Compound & Case & Method & Remark & Gibbs free energy of the product complex relative to the separated reactants at 25 °C [kJ mol⁻¹] \\
\hline
Si-Si bond cleavage in Si(OH)$_2$F-SiH$_3$ (a cluster model of silicon) by OH⁻ in aqueous solution & plus 3 explicit H2O, etchant conc. 1 M, proceeding associatively & DLPNO-CCSD(T)/CBS//B3LYP-D4 plus ωB97M-V/SMD solvation & this method missed its lab check & -133.6 \\
the aqueous oxidation of the Si-H bond of Si(OH)F2-H by peracetic acid & 3 further explicit waters, etchant at 1 mol/L, multistep oxidation & ωB97M-V/C-PCM//B3LYP-D4 & this method missed its lab check & -428.9 \\
Si–O bond scission in Si(OSiH$_3$)(OH)F-OSiH$_3$, a molecular model of SiO$_2$, via acidic hydrolysis with H$_3$O⁺ in water & plus 3 explicit H2O, etchant conc. 1 M, proceeding associatively & ωB97M-V/C-PCM//B3LYP-D4 & this method missed its lab check; probably too high, as the hydronium must stay beside the bond & 59.8 \\
the aqueous cleavage of the Si-O bond of Si(OH)2F-OSi(OH)3 (a cluster model of SiO2) by water (helped by H2PO4⁻) & 3 further explicit waters, etchant at 1 mol/L, associative path & ωB97M-V/SMD//B3LYP-D4 & this method missed its lab check & 0.7 \\
the aqueous cleavage of the In-O bond of InF2(H2O)-OIn(OH)2(H2O) (a cluster model of In2O3) by HF2⁻ & 3 further explicit waters, etchant at 1 mol/L, a path on which the metal first binds the new group & LC-ωPBE-D3(BJ)/SMD//B3LYP-D4 & this method missed its lab check; includes the metal's uptake of water; the metal may hold too few waters; forms with a further bridge, which can be much lower, were left out & -46.9 \\
aqueous cleavage of the Si-N bond of Si(OPO(OH)2)(OH)2-NHSiH3 (a cluster model of nitride in phosphoric acid) by acid hydrolysis with H3O⁺ & plus 3 explicit H2O, etchant conc. 1 M, proceeding associatively & ωB97M-V/C-PCM//B3LYP-D4 & this method missed its lab check & -54.6 \\
oxidation of the Ga–As bond in the GaAs cluster model GaCl$_2$(H$_2$O)-AsH$_2$ by Br$_2$ in aqueous solution & reactants plus 3 explicit H2O, etchant conc. 1 M, multistep oxidative route & ωB97M-V/C-PCM//B3LYP-D4 & this method missed its lab check; includes the metal's uptake of water; the metal may hold too few waters & -198.7 \\
aqueous-phase reaction of H2O with Si(OH)$_3$-SiH$_3$ (Si cluster model) that breaks the Si-Si bond & associative pathway in pure water, 3 extra explicit H2O & LC-ωPBE-D3(BJ)/SMD//B3LYP-D4 & this method missed its lab check & -89.6 \\
aqueous Si(OH)$_3$-OGe(OH)$_3$ + HF reaction (Si–O cleavage, SiGe oxide cluster model) & plus 3 explicit H2O, etchant conc. 1 M, proceeding associatively & PBE0-D3(BJ)/SMD//B3LYP-D4 & this method missed its lab check & -5.8 \\
acid hydrolysis of the Si–N bond in the silicon nitride cluster model Si(NH$_2$)$_3$-NH$_2$ by H$_3$O⁺ in aqueous solution & plus 3 explicit H2O, etchant conc. 1 M, proceeding associatively & DLPNO-CCSD(T)/CBS//B3LYP-D4 plus ωB97M-V/SMD solvation & this method missed its lab check & -134.4 \\
the aqueous cleavage of the Si-Ge bond of Si(OSiH3)3-GeH3 (a cluster model of SiGe under its native oxide) by OH⁻ & 3 further explicit waters, etchant at 1 mol/L, associative path & ωB97M-V/C-PCM//B3LYP-D4 & this method missed its lab check & -113.0 \\
oxidation of the Al–Sb bond in the AlSb cluster model Al(OH)$_2$(H$_2$O)-SbH$_2$ by H$_2$O$_2$ in aqueous solution & reactants plus 3 explicit H2O, etchant conc. 1 M, multistep oxidative route & ωB97M-V/C-PCM//B3LYP-D4 & this method missed its lab check; includes the metal's uptake of water; the metal may hold too few waters & -424.3 \\
HF$_2$⁻-induced Si–N scission of Si(OSiH$_3$)$_3$-NHSiH$_3$ (SiON cluster model) in water & plus 3 explicit H2O, etchant conc. 1 M, proceeding associatively & ωB97M-V/C-PCM//B3LYP-D4 & this method missed its lab check & -15.6 \\
wet-etch step in which F⁻(aq) cleaves the Si-Si bond of SiH$_2$(OH)-Si(SiH$_3$)(GeH$_3$)$_2$ (cluster model of SiGe) & plus 3 explicit H2O, etchant conc. 1 M, proceeding associatively & ωB97M-V/C-PCM//B3LYP-D4 & this method missed its lab check & -47.8 \\
Si–N bond-breaking reaction of Si(NH$_2$)$_3$-NHSiH$_3$ (a cluster representing silicon nitride) with HF and HCl in water & 3 more waters included explicitly, 1 mol dm⁻³ etchant with its components already associated, proceeds associatively & ωB97M-V/SMD//B3LYP-D4 & this method missed its lab check & -153.1 \\
Si-Si bond cleavage in Si(OH)$_3$-SiH$_3$ (a cluster model of silicon) by HF in aqueous solution & plus 4 explicit H2O, etchant conc. 1 M, proceeding associatively & DLPNO-CCSD(T)/CBS//B3LYP-D4 plus ωB97M-V/SMD solvation & this method missed its lab check & -116.5 \\
the aqueous cleavage of the Ti-O bond of Ti(OH)3-OTi(OH)3 (a cluster model of TiO2) by HCl & 3 further explicit waters, etchant at 1 mol/L, its parts already together, a path on which the metal first binds the new group & r2SCAN-D4/SMD//B3LYP-D4 & this method missed its lab check; includes the metal's uptake of water; the metal may hold too few waters; forms with a further bridge, which can be much lower, were left out & 17.9 \\
H$_3$PO$_4$-assisted Si-N hydrolysis step in aqueous etching of SiCN (modeled by the Si(NH$_2$)$_3$-NHCH$_3$ cluster) & plus 3 explicit H2O, etchant conc. 1 M, proceeding associatively & LC-ωPBE-D3(BJ)/SMD//B3LYP-D4 & this method missed its lab check & -149.4 \\
Al–O bond-breaking reaction of the Al$_2$O$_3$ model cluster Al(OH)$_2$(H$_2$O)-OAl(OH)$_2$(H$_2$O) with HO$_2$⁻ (O–O bond retained) in water & pathway with the entering group first bound to the metal, at 1 M etchant with 3 more explicit waters & ωB97M-V/SMD//B3LYP-D4 & this method missed its lab check; includes the metal's uptake of water; the metal may hold too few waters; forms with a further bridge, which can be much lower, were left out & -32.8 \\
Si–H bond-breaking reaction of Si(SiH$_3$)(OH)$_2$–H, a cluster model for Si, with F⁻(aq) & plus 3 explicit H2O, etchant conc. 1 M, proceeding associatively & DLPNO-CCSD(T)/CBS//B3LYP-D4 plus ωB97M-V/SMD solvation & this method missed its lab check & -66.3 \\
Si-N bond-breaking reaction in wet etching of silicon nitride by aqueous F⁻ (cluster model Si(NHSiH$_3$)$_2$(NH$_2$)-NHSiH$_3$) & plus 3 explicit H2O, etchant conc. 1 M, proceeding associatively & r2SCAN-D4/SMD//B3LYP-D4 & this method missed its lab check & -11.2 \\
oxidation of the Ge–Si bond in the SiGe cluster model Ge(SiH$_3$)$_2$(OH)-SiH$_3$ by H$_2$O$_2$ in aqueous solution & reactants plus 3 explicit H2O, etchant conc. 1 M, multistep oxidative route & PBE0-D3(BJ)/SMD//B3LYP-D4 & this method missed its lab check & -405.3 \\
Si–O bond cleavage in Si(OSiH$_3$)(OH)$_2$-OSiH$_3$ (SiO$_2$ cluster model) by HF with HCl in aqueous solution & 3 more waters included explicitly, 1 mol dm⁻³ etchant with its components already associated, proceeds associatively & r2SCAN-D4/SMD//B3LYP-D4 & this method missed its lab check & 6.6 \\
Si–N bond cleavage in Si(NHSiH$_3$)$_2$F-NHSiH$_3$ (a silicon nitride cluster model) by HF$_2$⁻ with NH$_4$⁺ in aqueous solution & 3 more waters included explicitly, 1 mol dm⁻³ etchant with its components already associated, proceeds associatively & PBE0-D3(BJ)/SMD//B3LYP-D4 & this method missed its lab check & -29.8 \\